Simulation summary

When a neutral sulfur antisite on the arsenic site in KAsS<sub>3</sub> (P2<sub>1</sub>, no. 4) (30-atom host supercell, chemical potentials taken from the elemental phases) is calculated with DFT-PBEsol, the defect formation energy is 1.1 eV. When a neutral carbon interstitial in TiTaPt<sub>2</sub>Al<sub>4</sub> (Pmm2, no. 25) (32-atom host supercell, chemical potentials taken from the elemental phases) is calculated with DFT-r2SCAN, the defect formation energy is 0.4 eV.